[DFT (r2SCAN)] NaBiTi2O6 (C2/m, No. 12), +1% biaxial strain in the (100) plane: V/N = 15.5 A^3/atom
[MS2] Au5CuSn6 (P-3m1): density of states within about 0.4 eV of the Fermi energy = 0.322 states/eV per atom